First-principles data

Measurements on unstrained AlP (zincblende, F-43m) find a smallest direct gap of 3.62 eV (300 K, excitonic gap, photoluminescence). We ran HSE06@PBE on cubic AlP (+1% axial strain in the [111] direction) and found that its calculated smallest valence-to-conduction band gap at the same k-point is 4.056 eV.

When CsCl-type AgLi [Pm-3m, cubic] (+2% isotropic strain within the (110) plane) is calculated with PET-OMat-S (machine-learned potential) (remark: without LO-TO splitting), the highest Γ-point phonon frequency is 312 cm-1.